Task: estimate the r2SCAN with HSE06 band edges result for interstitial O in CaF2 in Fm-3m (remark: a lower state may be missing; the guest may have taken a host atom's site; such peaks were too low in GaN).
Answer: photoluminescence peak energy for radiative recombination of a valence-band hole with the defect in charge state -2 3.44 eV

Q: What does r2SCAN give for a Ga atom (neighbours O at 1.81, 1.85, 1.85 and 1.87 Å; nearest metal Ga at 2.90 Å; 4.75 Å from the defect) at an O vacancy holding one H (charge 0; as H on metal; the missing O was bonded to 3 Ga; nearest metals Ga at 1.7 Å, Ga at 1.8 Å, Ga at 2.1 Å, Ga at 3.4 Å and Ga at 3.4 Å) in amorphous-phase Ga₂O₃ (remark: not checked against measurements; a learned potential made the glass; this method's Ga and In couplings were 30 to 70% too small in two measured radicals; the isotropic part lacks core polarization; this form is never the stable one in HSE06)?
A: The isotropic hyperfine parameter for ⁶⁹Ga is 39.7 MHz, the principal value of A(⁶⁹Ga) with the smallest magnitude is 37.6 MHz, the ⁶⁹Ga HFC tensor principal value of intermediate magnitude is 37.7 MHz and the principal ⁶⁹Ga hyperfine coupling constant of largest magnitude is 43.7 MHz.